Computed values

When TiFePb2O6 in Fm-3m is calculated with DFT (LDA), the magnetization M is 0.2 μB per atom. We ran HSE12s on VNi2Te6 in C2/m, monoclinic (at 3 GPa) and found that its magnetization M is 0.3 μB per atom. When Pb2FeTaO6 in P4/mmm, tetragonal ((110) biaxial strain, ε_∥ = -3.6%, ε_⊥ = 0) is calculated with r2SCAN+SOC (remark: not the ground state), the magnetization M is 0.5 μB per atom. When AgMnTiSe4 in C2/m, monoclinic (at the lattice parameters of AgMnTiS4) is calculated with HISS, the magnetization M is 0.0 μB per atom. When PuIn2 in Cmmm (+1.5% biaxial strain in the (100) plane) is calculated with optB86b-vdW (remark: not the ground state), the magnetization M is 0.0 μB per atom. We ran OFR2 on Ru2IrCo3Ni2 in Pmmm (+1.5% biaxial strain in the (001) plane, other dimensions held) and found that its magnetization M is 0.8 μB per atom. We ran WC on MnFeAl in I4mm, tetragonal and found that its magnetization M is 0.1 μB per atom. When Co4AlB in I422, tetragonal (120° spin-spiral state) is calculated with DFT (LDA), the magnetization M is 0.0 μB per atom. We ran DFT (PBEsol) on LiGaMn2O6 in R3 (spins ferromagnetic) and found that its magnetization M is 0.6 μB per atom. When CrFe2Ni9 in P4/mmm, tetragonal is calculated with optB88-vdW, the magnetization M is 1.0 μB per atom. We ran DFT (LDA) on Ir4CoAl5 in P4/mmm, tetragonal and found that its magnetization M is 0.0 μB per atom. We ran DFT (PBEsol) on Fe4Ir2GaSn in P-4m2, tetragonal (at the lattice parameters of Fe4Ir2GaGe) and found that its magnetization M is 1.2 μB per atom. When CuMoO4-III (-2% equibiaxial strain in (001)) is calculated with DFT (PBEsol), the magnetization M is 0.0 μB per atom. When MnPd3 in P6_3/mmc, hexagonal is calculated with r2SCAN+rVV10, the magnetization M is 1.3 μB per atom. We ran DFT (PBEsol) on UFeGa5 in P4/mmm, tetragonal (uniaxial strain ε = +1% along [110]) and found that its magnetization M is 0.2 μB per atom. When Pd4CoNi4 in I4/mmm, tetragonal is calculated with hybrid DFT (HSE06), the magnetization M is 0.8 μB per atom. When Y2FeC2 in C2/m, monoclinic (moments aligned ferromagnetically) is calculated with DFT (LDA), the magnetization M is 0.1 μB per atom. We ran hybrid DFT (HSE06) on RuNi2Pt2Pd in P4/mmm, tetragonal (-2% equibiaxial strain in (001)) and found that its magnetization M is 0.5 μB per atom. We ran DFT (PBEsol) on Fe4PtAl2 in R-3m, rhombohedral (at 2 GPa) and found that its magnetization M is 1.2 μB per atom. When VNi in I4_1/amd, tetragonal is calculated with r2SCAN+rVV10, the magnetization M is 0.8 μB per atom. When Fe2Pt2PdNi in P4mm, tetragonal is calculated with PBEsol+SOC, the magnetization M is 1.2 μB per atom. When Mn4P3 in C2/m, monoclinic (at 12 GPa) is calculated with DFT (PBEsol) (remark: doubtful: the cells may be in different spin or electronic states, so their differences needn't come from the stated change), the magnetization M is 0.4 μB per atom. We ran OFR2 on Cr5Ir in P4/mmm, tetragonal (remark: doubtful) and found that its magnetization M is 0.4 μB per atom. When KGdTe2 in R-3m, rhombohedral is calculated with DFT (LDA), the magnetization M is 1.8 μB per atom.